Simulation summary

* monoclinic NiP2 (C2/c): r²SCAN energy of formation -0.42 eV per atom [experiment: formation enthalpy = -0.578 eV/atom (298 K)]
* Mg2SnSe4 (Pnma): r²SCAN energy of formation -1.02 eV per atom
* hexagonal Y(NH2)3 (P6_3): r²SCAN+D3 energy of formation -0.68 eV per atom
* rhombohedral TlYTe2 (R-3m): r²SCAN energy of formation -1.26 eV per atom